SnAlNi [#216] (cell parameters taken from NiAlGe) was studied in HSE06, where its magnetic moment equals 0.00 Bohr magnetons per atom. MnBSbO [#26] was studied in PBEsol, where its magnetic moment equals 0.00 Bohr magnetons per atom. Within r2SCAN, Fe₂Ca₃O₄Cl₂ [#139] is found to have a magnetic moment of 0.68 Bohr magnetons per atom. Within HSE06, Ru₂MnMg [#166] ((0001) in-plane biaxial strain of +1.5%) is found to have a magnetic moment of 0.30 Bohr magnetons per atom. Cu3Au-type Ni₃Pt (shear strain of +3.6% between the [110] and [001] directions) was studied in r2SCAN, where its magnetic moment equals 0.70 Bohr magnetons per atom. Experiment gives unstrained Ni3Pt (Cu3Au type, Pm-3m) a saturation moment per atom of 0.415 μB (0 K, ordered state). Within r²SCAN+rVV10, Ga₂Ni₃IrCo₂ [#115] ((001) biaxial strain, ε_∥ = +1.5%, ε_⊥ = 0) is found to have a magnetic moment of 0.59 Bohr magnetons per atom. TiCrBr₅ [#71] was studied in PBEsol, where its magnetic moment equals 0.71 Bohr magnetons per atom. Within PBEsol, RhCo₂Fe [#119] is found to have a magnetic moment of 1.47 Bohr magnetons per atom. MnO₄ [#10] (FM) was studied in rev-vdW-DF2+SOC, where its magnetic moment equals 0.20 Bohr magnetons per atom. cubic Mn3Ga [Fm-3m] (+3% biaxial strain in the (111) plane) was studied in PBEsol, where its magnetic moment equals 0.01 Bohr magnetons per atom. In experiments on Mn3Ga (cubic D0_3, Fm-3m), the saturation moment per atom is 0.133 μB (film, 300 K, on V-buffered MgO, possible atomic disorder). Within r2SCAN, Al₃Pu [#221] ((001) biaxial strain, ε_∥ = +4.5%, ε_⊥ = 0) is found to have a magnetic moment of 0.00 Bohr magnetons per atom. Pd₉Mn₇ [#139] was studied in r2SCAN, where its magnetic moment equals 0.28 Bohr magnetons per atom. Within r2SCAN, Ir2Co3 [I4/mmm] (remark: doubtful) is found to have a magnetic moment of 0.48 Bohr magnetons per atom. Within LDA, Co₂Fe₅Mn [#139] is found to have a magnetic moment of 2.07 Bohr magnetons per atom. BaOsF6 [R-3m] (at 2.5 GPa) was studied in r2SCAN, where its magnetic moment equals 0.25 Bohr magnetons per atom. Within r2SCAN, CoSnBr6 [R-3] is found to have a magnetic moment of 0.38 Bohr magnetons per atom. Pb₃SnIn₂Fe₆ [#44] (under an applied pressure of 9 GPa) was studied in PBEsol (remark: not the ground state), where its magnetic moment equals 0.84 Bohr magnetons per atom. Within PBEsol, NiVO4 [C2/m] (-1.5% uniaxial strain along [010]) is found to have a magnetic moment of 0.10 Bohr magnetons per atom. Within rSCAN, VRb₂Br₅ [#107] (-2.4% axial strain in the [001] direction) is found to have a magnetic moment of 0.25 Bohr magnetons per atom. Within PBEsol, CePd2Al3In5 [Cm] is found to have a magnetic moment of 0.09 Bohr magnetons per atom. Ru₅Si₃ [#65] was studied in r²SCAN-L, where its magnetic moment equals 0.14 Bohr magnetons per atom. Sn₃U [#123] ((110) in-plane biaxial strain of +1.5%) was studied in r2SCAN, where its magnetic moment equals 0.00 Bohr magnetons per atom. Within rVV10, Al₂Ir₂FeMnTi₂ [#115] is found to have a magnetic moment of 0.11 Bohr magnetons per atom. RhMnAsO [#59] (moments alternating up-down-up-down) was studied in r2SCAN, where its magnetic moment equals 0.00 Bohr magnetons per atom. Within r2SCAN, FeMn₃B₃C [#6] ((001) biaxial strain, ε_∥ = +2.4%, ε_⊥ = 0) is found to have a magnetic moment of 1.12 Bohr magnetons per atom. Within PBEsol, Cu₄Ag₃Co [#10] is found to have a magnetic moment of 0.18 Bohr magnetons per atom. Within PBEsol, Al₄CoPt₂ [#123] is found to have a magnetic moment of 0.16 Bohr magnetons per atom. Co₅Lu [#191] was studied in PBEsol, where its magnetic moment equals 1.15 Bohr magnetons per atom. RhCo3Ni2Cu6 [I4/mmm] was studied in HSE06, where its magnetic moment equals 0.82 Bohr magnetons per atom. MnBaO₂ [#152] was studied in r2SCAN, where its magnetic moment equals 1.25 Bohr magnetons per atom. NaAc2FeSe6 [Fm-3m] was studied in LDA, where its magnetic moment equals 0.24 Bohr magnetons per atom. Within B1WC, MnCs₂F₆ [#164] is found to have a magnetic moment of 0.33 Bohr magnetons per atom.